Rb2Zn2AsSb [P-6m2] / mBJ / directionally averaged hole effective mass (harmonic mean): 0.210 m_0